First-principles data

Ge₂P₂Te, free-standing 2D crystal, -1.2% biaxial strain in its plane | LDA | frequency of the lowest Γ-point optical mode (negative values denote imaginary frequencies) 13.21 cm^-1